Calculated properties

At the rev-vdW-DF2 level, the reaction SiH2OCH3* → CH3O* + SiH2* on Si-terminated HfSi(210) (axes b < c < a) (remark: this method missed its lab check) shows an activation barrier relative to the adsorbed reactant of 0.53 eV.